formula & symmetry & case & method & shortest Cr–S bond length, q = +1 [Å] & off-center distance of the Cr dopant, charge state +1 [Å] & shortest Cr–S bond length, q = 0 [Å] & off-center distance of the Cr dopant, charge state 0 [Å] & shortest Cr–S bond length, q = -1 [Å] & off-center distance of the Cr dopant, charge state -1 [Å] \\
\hline
ordered GeSe0.25S0.75 & P-1 & Cr_Ge, chemically ordered alloy, 2i lattice site, coordination shell of 2 S and 1 Se with mean radius 2.48 Å & HSE06 & 2.37 & 0.72 & 2.42 & 0.69 & 2.50 & 0.76 \\